Calculated properties

Compound	Symmetry	Theory	Result
orthorhombic AgCaSSe2Y	Cmcm	r2SCAN	energy separation between the two highest valence bands 0.04 eV
monoclinic Pt3Rh2Ru	P21/m	r2SCAN	mean atomic volume 14.5 Å^3/atom